Calculations on C at the asymmetric 33.6° grain boundary (-2 -13 5)/(-3 -3 2) (Σ33) in bcc Mo (lowest arrangement found, 2.86 solute atoms per nm²) with RPBE (remark: not checked against measurements; a lower structure may exist) yield a segregation energy from its most stable site in bulk Mo (negative if bound) (mean per solute atom) of -2.13 eV.